First-principles data

Compound & Functional & Remark & Result \\
\hline
a-ZnO-In₂O₃-SnO₂ (molar ratio 51.5:19.8:28.7) & r2SCAN+rVV10 & a learned potential made the glass & Cahill-Pohl minimum thermal conductivity at 300 K 0.91 W/(m K); Cahill-Pohl minimum thermal conductivity at high temperature 1.0 W/(m K); longitudinal speed of sound 4.97 km/s; transverse speed of sound 2.48 km/s \\
amorphous Co₈₂Si₆B₁₂ alloy (at.%) & r²SCAN & a learned potential made the glass; this method failed its lab check & vibrational thermal conductivity at 300 K 0.94 W/(m K) \\